DFT results

PET-MAD-S 1.6 (machine-learned potential) run on monoclinic Sn2Ge3Si3 in Cm finished: softest optical mode frequency at q = 0 (negative if unstable) = 43.64 1/cm
MACE-MPA-0 (machine-learned potential) run on Li2AgP in Cmcm finished: softest optical mode frequency at q = 0 (negative if unstable) = -46.48 1/cm